Simulation summary

Compound & Space group & Theory & Cell volume per atom [Å3/atom] \\
\hline
CaI$_{2}$ & R$\bar{3}$m & r²SCAN+D3(BJ) & 40.8 \\